A neutral vacancy on the Cd sublattice in AlInCdO4 (R3m) (supercell size: 28 atoms) was studied in GGA-PBE, where its computed widest gap near the Fermi level equals 1.135 eV and its computed gap between filled and empty levels equals 0.000 eV.